K4Ag3AuZr2S8 (C2), uniaxial strain ∥ [001]: +1.6% by DFT-PBEsol => average electron effective mass 0.36 m₀
AgInGa5 (P4/mmm), -2.4% equibiaxial strain in (110) by DFT-HSE06 => volume per atom 20 Å3/atom
Cs2BaCd2Se4 (C2/m) by rSCAN => theoretical direct band gap 1.841 eV
PbCd2Se3 (P21/m) by DFT-PBEsol (remark: doubtful: the gap is so narrow that the bands may be inverted) => hole effective mass (harmonic mean over directions) 0.400 m₀
Sn2PtS3Se3 (P3m1) by rev-vdW-DF2 => formation energy -0.4 eV atom⁻¹
Ni5Sn (C2/m), no spin by BEEF-vdW => theoretical VBM–CBM gap 0.0 eV
RhNiAgIn3 (Amm2), -2% equibiaxial strain in (001) by DFT-r2SCAN => longest center-to-vertex distance in the Ni coordination polyhedron 2.757 Å, strain along the (001) plane normal 2.119 %
Cs2LiNF6 (Fm-3m) by DFT-r2SCAN => average electron effective mass 1.90 m₀